First-principles data

Within r2SCAN, an O atom (bonded to 1 In, 1 Ga and 1 Zn; 3.45 Å from the defect) at interstitial H (charge -1; as a hydroxyl; nearest metals In at 2.5 Å, Ga at 2.5 Å, Ga at 2.6 Å, Zn at 2.6 Å and In at 3.1 Å) in amorphous InGaZnO4 with a low mass density of 5.53 g cm⁻³ (remark: such values missed their lab check; a learned potential made the glass; metals trap two of the electrons, and in HSE06 such forms are almost never as stable as charge +1; includes a lasting rearrangement of the glass) is found to have an oxygen-17 quadrupolar coupling C_Q of 4.26 MHz and a quadrupolar asymmetry of 0.87.